compound & symmetry & system & functional & remark & result & measured \\
\hline
monoclinic Ru₃Ga₂Sb₂ & C2/m, No. 12 & - & PET-OMat-S (machine-learned potential) & - & K_0 101 GPa & - \\
monoclinic WO₃ & P2₁/c, No. 14 & - & WC & doubtful & directionally averaged hole effective mass (harmonic mean) 2.277 m_e & - \\
monoclinic IrRhCo₂ & Cm, No. 8 & under uniaxial strain of -1% in the [010] direction & TPSS & - & net magnetization 0.69 Bohr magnetons per atom & - \\
Ga2AlAs2Sb & I-4m2 & - & PET-MAD-S 1.6 (machine-learned potential) & - & volume per atom 24.8 Å³ per atom & - \\
hexagonal BaReO₃ & P6₃/mmc, No. 194 & - & DFT (PBE) & - & mass per unit volume 7.992 g/cm3; nearest-neighbor distance averaged over all atoms 2.197 Å; unit-cell parameter a 5.772 Å; cell length c 5.351 Å; avg. NN distance at the Re site (6 neighbors) 2.023 Å & - \\
rhombohedral ordered In₀.₄Ga₀.₆P & R3m, No. 160 & (0001) biaxial strain, ε = -2.25% & GFN1-xTB (tight binding) & - & volume per atom 23.0 Å³ per atom & - \\
tetragonal ZrO₂ & P4₂/nmc, No. 137 & - & LAK & - & calculated electronic band gap 4.72 eV & band gap = 5.8 eV (tetragonal) \\
monoclinic CsCu₃S₂ & C2/m, No. 12 & - & HSE06 hybrid DFT & - & calculated electronic band gap 1.80 eV & - \\
trigonal Mo₂PtSe₂Te₄ & P3m1, No. 156 & - & rev-vdW-DF2 & - & E_f -0.19 eV per atom & - \\
tetragonal NaLaZr₂O₆ & I-42m, No. 121 & - & DFT (PBEsol) & doubtful: it includes the strain energy of another functional's geometry & ΔE (vs. Imm2 phase) 14.44 meV/atom & - \\
Ti2SeS & Imm2 & +1.5% biaxial strain in the (100) plane & GFN1-xTB (tight binding) & - & calculated electronic band gap 0.00 eV & - \\
Pt2Mo-type VNi₂ & Immm, No. 71 & - & DFT (PBE) & - & calculated electronic band gap 0.00 eV & - \\